With PBEsol + a Boltzmann size-effect model, we obtain for B19 WIr (Pmma) (averaged over orientations, single crystal with fully diffuse surfaces) (remark: not checked against measurements; its bulk resistivity comes from a calculation that missed its lab check) a resistivity at 295 K for a film thickness of 5 nm of 17.9 μΩ·cm, a resistivity at 295 K for a film thickness of 10 nm of 14.0 μΩ·cm, a resistivity at 295 K for a film thickness of 20 nm of 12.0 μΩ·cm and a resistivity at 295 K for a film thickness of 50 nm of 10.8 μΩ·cm. With PBEsol + a Boltzmann size-effect model, we obtain for CsCl-type MgRh (Pm-3m) (averaged over orientations, single crystal with fully diffuse surfaces) (remark: not checked against measurements; its bulk resistivity comes from a calculation that missed its lab check) a resistivity at 295 K for a film thickness of 5 nm of 12.0 μΩ·cm, a resistivity at 295 K for a film thickness of 10 nm of 8.66 μΩ·cm, a resistivity at 295 K for a film thickness of 20 nm of 6.80 μΩ·cm and a resistivity at 295 K for a film thickness of 50 nm of 5.65 μΩ·cm. Calculations on D022 TaAl3 (Al3Ti-type (D0_22), no grain boundaries, completely diffuse surface scattering, orientation average) with RPBE + a Boltzmann size-effect model (remark: not checked against measurements; its bulk resistivity comes from a calculation that missed its lab check) yield a resistivity at 295 K for a film thickness of 5 nm of 80.9 μΩ·cm, a resistivity at 295 K for a film thickness of 10 nm of 56.3 μΩ·cm, a resistivity at 295 K for a film thickness of 20 nm of 42.2 μΩ·cm and a resistivity at 295 K for a film thickness of 50 nm of 32.7 μΩ·cm. With r2SCAN + a Boltzmann size-effect model, we obtain for Ni3Li5N3 (P-62m, #189) (single-crystalline, (0001) top surface, I ∥ [11-20], specularity parameter p = 0 at all surfaces) (remark: not checked against measurements; its bulk resistivity comes from a calculation that missed its lab check) a resistivity at 295 K for a film thickness of 5 nm of 804 μΩ·cm, a resistivity at 295 K for a film thickness of 10 nm of 419 μΩ·cm and a resistivity at 295 K for a film thickness of 20 nm of 227 μΩ·cm. Calculations on Ag2SrGe2 (I4/mmm, #139) ((111)-oriented single crystal, current in the (111) plane at 90° to [1-10], completely diffuse boundary scattering at the surfaces) with r2SCAN + a Boltzmann size-effect model (remark: not checked against measurements; its bulk resistivity comes from a calculation that missed its lab check) yield a resistivity at 295 K for a film thickness of 5 nm of 20.0 μΩ·cm, a resistivity at 295 K for a film thickness of 10 nm of 15.1 μΩ·cm and a resistivity at 295 K for a film thickness of 20 nm of 12.5 μΩ·cm. With r2SCAN + a Boltzmann size-effect model, we obtain for L10 CdPt (single-crystalline, specularity parameter p = 0, average over crystal orientations) (remark: not checked against measurements; its bulk resistivity comes from a calculation that missed its lab check) a resistivity at 295 K for a film thickness of 5 nm of 13.6 μΩ·cm, a resistivity at 295 K for a film thickness of 10 nm of 9.17 μΩ·cm, a resistivity at 295 K for a film thickness of 20 nm of 6.65 μΩ·cm and a resistivity at 295 K for a film thickness of 50 nm of 4.96 μΩ·cm. Calculations on LuNi2Ge2 (I4/mmm) (averaged over orientations, single crystal with fully diffuse surfaces) with r2SCAN + SOC + a Boltzmann size-effect model (remark: not checked against measurements; its bulk resistivity comes from a calculation that missed its lab check) yield a resistivity at 295 K for a film thickness of 5 nm of 37.8 μΩ·cm, a resistivity at 295 K for a film thickness of 10 nm of 31.8 μΩ·cm, a resistivity at 295 K for a film thickness of 20 nm of 28.6 μΩ·cm and a resistivity at 295 K for a film thickness of 50 nm of 26.8 μΩ·cm. With r2SCAN + a Boltzmann size-effect model, we obtain for Ti3SiC2 (P63/mmc) ((10-11) top surface, current in that plane and perpendicular to [-12-10], single crystal with fully diffuse surfaces) (remark: not checked against measurements; its bulk resistivity comes from a calculation that missed its lab check) a resistivity at 295 K for a film thickness of 5 nm of 35.1 μΩ·cm, a resistivity at 295 K for a film thickness of 10 nm of 29.5 μΩ·cm and a resistivity at 295 K for a film thickness of 20 nm of 26.5 μΩ·cm. With r2SCAN + a Boltzmann size-effect model, we obtain for Ni3Sb (Pmmn, #59) (top-surface normal (101), J in the surface plane, J ⊥ [010], single crystal, p = 0, b > a setting) (remark: not checked against measurements; its bulk resistivity comes from a calculation that missed its lab check) a resistivity at 295 K for a film thickness of 5 nm of 19.3 μΩ·cm, a resistivity at 295 K for a film thickness of 10 nm of 14.7 μΩ·cm and a resistivity at 295 K for a film thickness of 20 nm of 12.3 μΩ·cm. With PBEsol + a Boltzmann size-effect model, we obtain for CuAu3 (Pm-3m) (averaged over orientations, single crystal with fully diffuse surfaces) (remark: not checked against measurements; its bulk resistivity comes from a calculation that missed its lab check) a resistivity at 295 K for a film thickness of 5 nm of 14.6 μΩ·cm, a resistivity at 295 K for a film thickness of 10 nm of 10.1 μΩ·cm, a resistivity at 295 K for a film thickness of 20 nm of 7.57 μΩ·cm and a resistivity at 295 K for a film thickness of 50 nm of 5.90 μΩ·cm. With r2SCAN + a Boltzmann size-effect model, we obtain for beta-brass (CuZn) (Pm-3m) (averaged over orientations, single crystal with fully diffuse surfaces) (remark: not checked against measurements; its bulk resistivity comes from a calculation that missed its lab check) a resistivity at 295 K for a film thickness of 5 nm of 10.3 μΩ·cm, a resistivity at 295 K for a film thickness of 10 nm of 7.28 μΩ·cm, a resistivity at 295 K for a film thickness of 20 nm of 5.58 μΩ·cm and a resistivity at 295 K for a film thickness of 50 nm of 4.51 μΩ·cm. With r2SCAN + a Boltzmann size-effect model, we obtain for Pt8Ti (I4/mmm, #139) (single-crystalline, (100) top surface, I ∥ [001], specularity parameter p = 0 at all surfaces) (remark: not checked against measurements; its bulk resistivity comes from a calculation that missed its lab check) a resistivity at 295 K for a film thickness of 5 nm of 19.8 μΩ·cm, a resistivity at 295 K for a film thickness of 10 nm of 15.6 μΩ·cm and a resistivity at 295 K for a film thickness of 20 nm of 13.4 μΩ·cm. Calculations on NiAs-type SnIr (single-crystalline, (0001) top surface, I ∥ [11-20], specularity parameter p = 0 at all surfaces) with r2SCAN + a Boltzmann size-effect model (remark: not checked against measurements; its bulk resistivity comes from a calculation that missed its lab check) yield a resistivity at 295 K for a film thickness of 5 nm of 18.9 μΩ·cm, a resistivity at 295 K for a film thickness of 10 nm of 13.3 μΩ·cm and a resistivity at 295 K for a film thickness of 20 nm of 10.4 μΩ·cm. Calculations on InCuPt2 (P4/mmm, #123) ((001)-oriented single crystal, current in the (001) plane at 90° to [100], completely diffuse boundary scattering at the surfaces) with r2SCAN + a Boltzmann size-effect model (remark: not checked against measurements; its bulk resistivity comes from a calculation that missed its lab check) yield a resistivity at 295 K for a film thickness of 5 nm of 24.6 μΩ·cm, a resistivity at 295 K for a film thickness of 10 nm of 17.9 μΩ·cm and a resistivity at 295 K for a film thickness of 20 nm of 13.8 μΩ·cm. With r2SCAN + a Boltzmann size-effect model, we obtain for AlWB MAB phase ((111)-oriented single crystal, current in the (111) plane at 90° to [10-1], completely diffuse boundary scattering at the surfaces) (remark: not checked against measurements; its bulk resistivity comes from a calculation that missed its lab check) a resistivity at 295 K for a film thickness of 5 nm of 120 μΩ·cm, a resistivity at 295 K for a film thickness of 10 nm of 89.1 μΩ·cm and a resistivity at 295 K for a film thickness of 20 nm of 72.3 μΩ·cm. Calculations on Cu3Au-type Ir3Hf ((110)-oriented single crystal, current in the (110) plane at 90° to [001], completely diffuse boundary scattering at the surfaces) with r2SCAN + a Boltzmann size-effect model (remark: not checked against measurements; its bulk resistivity comes from a calculation that missed its lab check) yield a resistivity at 295 K for a film thickness of 5 nm of 17.5 μΩ·cm, a resistivity at 295 K for a film thickness of 10 nm of 14.3 μΩ·cm and a resistivity at 295 K for a film thickness of 20 nm of 12.5 μΩ·cm. With r2SCAN + SOC + a Boltzmann size-effect model, we obtain for ε-InAu3 (orientation-averaged, single crystal, fully diffuse surfaces, a < b) (remark: not checked against measurements; its bulk resistivity comes from a calculation that missed its lab check) a resistivity at 295 K for a film thickness of 5 nm of 24.1 μΩ·cm, a resistivity at 295 K for a film thickness of 10 nm of 19.2 μΩ·cm, a resistivity at 295 K for a film thickness of 20 nm of 16.7 μΩ·cm and a resistivity at 295 K for a film thickness of 50 nm of 15.3 μΩ·cm. With r2SCAN + a Boltzmann size-effect model, we obtain for Au2ScAl (Fm-3m) ((111) top surface, current along [10-1], single crystal with fully diffuse surfaces) (remark: not checked against measurements; its bulk resistivity comes from a calculation that missed its lab check; the phonons aren't converged; the lattice has imaginary phonons at 295 K in one or more functionals) a resistivity at 295 K for a film thickness of 5 nm of 55.8 μΩ·cm, a resistivity at 295 K for a film thickness of 10 nm of 48.6 μΩ·cm and a resistivity at 295 K for a film thickness of 20 nm of 45.3 μΩ·cm. Calculations on PtLa (Cmcm, #63) ((001)-oriented single crystal, current in the (001) plane at 90° to [100], completely diffuse boundary scattering at the surfaces) with r2SCAN + a Boltzmann size-effect model (remark: not checked against measurements; its bulk resistivity comes from a calculation that missed its lab check) yield a resistivity at 295 K for a film thickness of 5 nm of 45.9 μΩ·cm, a resistivity at 295 K for a film thickness of 10 nm of 35.3 μΩ·cm and a resistivity at 295 K for a film thickness of 20 nm of 29.8 μΩ·cm. Calculations on 4H hexagonal Ag (single-crystalline, specularity parameter p = 0, average over crystal orientations) with r2SCAN + a Boltzmann size-effect model yield a resistivity at 295 K for a film thickness of 5 nm of 8.80 μΩ·cm, a resistivity at 295 K for a film thickness of 10 nm of 5.69 μΩ·cm, a resistivity at 295 K for a film thickness of 20 nm of 3.92 μΩ·cm and a resistivity at 295 K for a film thickness of 50 nm of 2.73 μΩ·cm. Calculations on η2-CuAl (C2/m) ((010) top surface, current in that plane and perpendicular to [001], single crystal with fully diffuse surfaces) with r2SCAN + a Boltzmann size-effect model (remark: not checked against measurements; its bulk resistivity comes from a calculation that missed its lab check) yield a resistivity at 295 K for a film thickness of 5 nm of 15.4 μΩ·cm, a resistivity at 295 K for a film thickness of 10 nm of 11.8 μΩ·cm and a resistivity at 295 K for a film thickness of 20 nm of 9.34 μΩ·cm. With r2SCAN + a Boltzmann size-effect model, we obtain for NiAs-type PtBi (P63/mmc) ((11-20) top surface, current along [0001], single crystal with fully diffuse surfaces) (remark: not checked against measurements; its bulk resistivity comes from a calculation that missed its lab check) a resistivity at 295 K for a film thickness of 5 nm of 30.9 μΩ·cm, a resistivity at 295 K for a film thickness of 10 nm of 22.6 μΩ·cm and a resistivity at 295 K for a film thickness of 20 nm of 18.1 μΩ·cm. Calculations on MoIr3 (P63/mmc) (averaged over orientations, single crystal with fully diffuse surfaces) with RPBE + a Boltzmann size-effect model (remark: not checked against measurements; its bulk resistivity comes from a calculation that missed its lab check) yield a resistivity at 295 K for a film thickness of 5 nm of 25.5 μΩ·cm, a resistivity at 295 K for a film thickness of 10 nm of 20.6 μΩ·cm, a resistivity at 295 K for a film thickness of 20 nm of 18.0 μΩ·cm and a resistivity at 295 K for a film thickness of 50 nm of 16.6 μΩ·cm. With r2SCAN + a Boltzmann size-effect model, we obtain for Ni2ZrSi2 (I4/mmm, #139) (single-crystalline, specularity parameter p = 0, average over crystal orientations) (remark: not checked against measurements; its bulk resistivity comes from a calculation that missed its lab check) a resistivity at 295 K for a film thickness of 5 nm of 23.6 μΩ·cm, a resistivity at 295 K for a film thickness of 10 nm of 18.5 μΩ·cm, a resistivity at 295 K for a film thickness of 20 nm of 15.9 μΩ·cm and a resistivity at 295 K for a film thickness of 50 nm of 14.3 μΩ·cm.